Computed values

r2SCAN meta-GGA run on 8H-SiC [P6₃mc, No. 186], point defect Zn_Si (site 4 of 4), 12.5% Zn doping (remark: doubtful) finished: computed largest spacing between adjacent energy levels near the Fermi level = 0.330 eV [expt.: undoped SiC (8H, P63mc): band gap 2.86 eV (indirect, exciton gap)]
DFT (PBEsol) run on tetragonal RhPdZnAl [P4mm, No. 99], (110) facet, t_film = 8.5 Å finished: WF = 4.9 eV
HSE06 hybrid DFT run on GaAl3AsPSb2 [Cm] finished: computed VBM–CBM gap = 1.1 eV
DFT (PBEsol) run on orthorhombic CaRhZn [Pnma, No. 62], (010) facet, t_film = 4.4 Å finished: surface energy = 0.9 J m-2
HSE06 hybrid DFT run on trigonal WMoC [P3̄m1, No. 164], (101̄0) facet, t_film = 7.9 Å finished: WF = 3.8 eV
TASK run on trigonal La₂PdAl₆ [P3̄m1, No. 164] finished: D(E) averaged from about 0.2 eV below to about 0.2 eV above EF = 0.506 states/eV per atom
r2SCAN meta-GGA run on tetragonal TiIrCo₂ [P4/mmm, No. 123], point defect Hf_Ti, sublattice concentration 1/8 finished: a = 3.676 Å, lattice constant c = 3.670 Å, mean dopant-site bond length (CN = 12) = 2.646 Å, relative change in volume per atom = 1.222 %
DFT (PBEsol) run on hexagonal VAu₃ [P6₃/mmc, No. 194] (remark: not the ground state) finished: computed VBM–CBM gap = 0.0 eV
r2SCAN+D3(BJ) run on tetragonal Ba₂CuSi₂O₇ [P4̄2₁m, No. 113] finished: computed largest spacing between adjacent energy levels near the Fermi level = 2.204 eV, computed energy gap between occupied and unoccupied states = 1.278 eV
DFT (PBEsol) run on orthorhombic SrY₃In₂ [Pmc2₁, No. 26], (110) facet, t_film = 14.0 Å finished: WF = 3.4 eV
DFT (PBEsol) run on triclinic Y₂CoS₂Te₂O₁₄ [P1̄, No. 2], point defect Lu_Y, sublattice concentration 1/4 finished: ΔE_sub = 0.4 eV
WC run on monoclinic LaPdPt₃Al₃ [P2/m, No. 10] (remark: doubtful: it includes the strain energy of another functional's geometry) finished: ΔHf = -1.0 eV/atom
PET-OMat-S+D3(BJ) (machine-learned potential) run on triclinic HgVO₃ [P1̄, No. 2], two-dimensional structure, 2L finished: cleavage energy = 0.7 J m-2
GAM run on NbS2, P substituting for S in a sheet, 1 in 24 finished: D(E) averaged from about 0.4 eV below to about 0.4 eV above EF = 0.382 states/eV per atom
HSE06 hybrid DFT run on tetragonal Hf₄NiSi [P4/mcc, No. 124], point defect Al_Ni, sublattice concentration 1/4 (remark: doubtful: it includes the strain energy of another functional's geometry) finished: ΔE_sub = 0.2 eV
DFT (PBEsol) run on monoclinic TiTa₂Ge₃Si₃ [C2, No. 5], (001) facet, t_film = 13.3 Å finished: WF = 4.3 eV